## BaCuSb in P6_3/mmc
DFT (PBE) results
ΔHf: -0.72 eV per atom

## Th2H(NH2)N2 in Cm
r2SCAN+rVV10 results
ΔHf: -1.22 eV per atom

## SmThNF4 in R-3m
DFT (PBEsol) results
ΔHf: -3.57 eV per atom

## AgHgSeBr in Pmma
r2SCAN+rVV10 results
ΔHf: -0.35 eV per atom

## LiMg5TaO8 in Immm
r2SCAN meta-GGA results
ΔHf: -2.90 eV per atom

## La2AlSi2 in Cmcm
r2SCAN meta-GGA results
ΔHf: -0.74 eV per atom

## BaIrGe3 in I4mm
r2SCAN+rVV10 results
ΔHf: -0.58 eV per atom

## GdLuAl2O6 in Pmn2_1
r2SCAN meta-GGA results
ΔHf: -3.59 eV per atom